{"compound": "YHg", "space_group": "Pm3̄m", "method": "r2SCAN", "plasma frequency [eV]": 4.80, "rms Fermi velocity [×10⁵ m/s]": 5.77, "resistivity times mean free path [×10⁻¹⁶ Ω m²]": 12.9}
{"compound": "Ca₂RuSbO₆", "space_group": "P2₁/c", "method": "r2SCAN shifted to the HSE06 gap", "calculated onset above band gap [eV]": 0.00, "onset of direct absorption at 10 per μm [eV]": 2.29, "direct absorption at 589 nm [per μm]": 0.00, "efficiency of an ideal solar cell 0.5 μm thick by direct absorption [%]": 17.2}
{"compound": "RbLiHgS₂", "space_group": "I4̄m2", "method": "r2SCAN+rVV10", "electron mass (in the ab plane) [m_e]": 0.25, "electron mass (along c) [m_e]": 0.23}
{"compound": "HfRhPtCu", "space_group": "Pmmm", "method": "r2SCAN", "remark": "metallic, and in good metals electrons carry most of the heat", "bulk over shear modulus": 2.26, "longitudinal sound speed [km/s]": 4.76, "transverse sound speed [km/s]": 2.51, "mean sound speed [km/s]": 2.81, "Debye temperature [K]": 339, "minimum lattice thermal conductivity [W/(m K)]": 0.90}
{"compound": "C₆H₂ClN₃O₆", "space_group": "P2₁/c", "method": "r2SCAN+rVV10", "calculated least direct gap [eV]": 2.99}
{"compound": "Ba₂BiMgO₆", "space_group": "Fm3̄m", "method": "r2SCAN", "unscreened plasma energy of free electrons [eV]": 1.53, "lowest plasmon [eV]": 1.21, "width of clear window above plasmon [eV]": 1.86, "sunlight absorbed by an opaque piece [%]": 82, "daylight through a 10 nm film [%]": 95, "mean interband ε2 from 800 to 2500 nm": 2.3}
{"compound": "Ni₅Ga₂Sb", "space_group": "I4/mmm", "method": "r2SCAN", "absorption of a small sphere in water (400 to 700 nm) [μm²/μm³]": 23, "absorption of a small sphere in water (700 to 1350 nm) [μm²/μm³]": 4.9}
{"compound": "Pd₂InGe", "space_group": "P2₁/m", "method": "r2SCAN", "nearest neighbours (Pd–Ge) [Å]": 2.52, "nearest neighbours (Pd–In) [Å]": 2.80}